* Ti3Si0.5Ge0.5C2 in P6_3/mmc, hexagonal, chemically disordered alloy: r²SCAN mixing energy 0.8 meV/atom, interaction parameter 0.019 eV per shared site, density 4.97 g/cm³, volume above Vegard's law 0.0 %
* Ca2Pd3In in R-3m, (01-12) surface, ending in PdIn over Ca: r²SCAN work function 3.82 eV
* bcc Ta, diffusion of the Ag_Ta-V_Ta complex: r²SCAN migration barrier (in all three dimensions) 1.12 eV, top of the highest hop in which the guest moves 1.12 eV, activation energy of diffusion 3.93 eV, vacancy formation energy 3.05 eV, solute-vacancy binding energy (positive if they attract) 0.24 eV
* As1 Ru1 Ta1 in F-43m, cubic, arsenic-site carbon, in the growth that favours it most: r²SCAN with HSE06 band edges (remark: further charges may be stable) formation energy with Fermi level at valence band top (charge 0) 5.57 eV, formation energy with Fermi level at valence band top (charge -1) 5.90 eV
* Fe13 Ge3(100) in Pm-3m, cubic, top layer Fe2Ge2, then 4 Fe: r²SCAN work function 3.94 eV
* dehydroxylated pyrophyllite (Al2Si4O11) in P-1, Si on Al's site: r²SCAN+rVV10 with HSE06 band edges unpaired electrons (charge +1) 0.00, unpaired electrons (charge 0) 1, unpaired electrons (charge -1) 0.00
* Ge1 S1 U1(100) in P4/nmm, tetragonal, top layer half a plane of Ge1 S1 U1, then Ge1 S1 U1: r²SCAN work function 3.98 eV
* AlB2-type ScB2, neutral missing scandium atom, Sc-rich: r²SCAN unrelaxed formation energy 5.38 eV, change of net moment 0.0 μB
* fcc Au, interstitial boron diffusion: r²SCAN migration barrier (in all three dimensions) 0.61 eV
* Cd2 Ge1 P4 Si1(001) in I-4, tetragonal, top layer half a plane of P, then CdGe, from the bulk band edges: r²SCAN electron affinity 4.00 eV
* LaSnOSe2 in P4/nmm: r²SCAN+rVV10 exfoliation energy 27.0 meV/Å², exfoliation energy 44 meV/atom, layer states at Fermi level 0.12 per eV per atom, layer work function 5.43 eV, layer thickness between outermost nuclei 12.13 Å
* Ni1 O6 Sc1 Sr3(010) in C2/c, monoclinic, top layer 2 Sr, then 2 O: r²SCAN+U tensile surface stress averaged over directions 1.0 N/m